Calculated properties

Within HSE06 hybrid DFT, K on Li's site in ferroelectric LiNbO3 (R3c) is found to have a distance between K and its nearest neighbor O in the +4 charge state of 2.46 Å, a distance of the K atom from the lattice site, charge +4 of 0.58 Å, a distance between K and its nearest neighbor O in the 0 charge state of 2.31 Å and a distance of the K atom from the lattice site, charge 0 of 0.49 Å.

Within r2SCAN meta-GGA, a potassium interstitial defect in rutile germanium oxide (No. 136) is found to have a distance between K and its nearest neighbor O in the +1 charge state of 2.14 Å.

K on Nb's site in B-Nb2O5 (C2/c) was studied in r2SCAN meta-GGA, where its distance between K and its nearest neighbor O in the -1 charge state equals 2.39 Å, its distance of the K atom from the lattice site, charge -1 equals 0.68 Å, its distance between K and its nearest neighbor O in the -2 charge state equals 2.39 Å, its distance of the K atom from the lattice site, charge -2 equals 0.58 Å, its distance between K and its nearest neighbor O in the -4 charge state equals 2.35 Å and its distance of the K atom from the lattice site, charge -4 equals 0.36 Å.